Q: What does DFT (r2SCAN) give for Sn substituting for Al at the (211) twin boundary of θ-CuAl$_2$ (segregant areal density 1.36 nm^-2) (remark: not checked against measurements; may include another fault beside the boundary)?
A: The segregation energy at the most favourable site relative to the corresponding bulk CuAl$_2$ site, negative if bound is -0.12 eV.